DFT results

Crystal  Case  Method  Remark  ∂E^f/∂ε_biax, (001) plane, tensile ε > 0, q = -1, EF = VBM [meV/%]  Minimum ∂E_form/∂ε over orientations, uniaxial tension along [100] with lateral relaxation, charge state -1, Fermi level at Ev [meV/%]  Maximum strain derivative of the defect formation energy over orientations, uniaxial tension along [100], charge state -1, Fermi level at the VBM [meV/%]
β-trisilicon tetranitride  Ag_Si, lowest-energy structure taken separately for each charge  r²SCAN  the supercell may bias an open shell's anisotropy; not checked against measurements  -238  -104  -17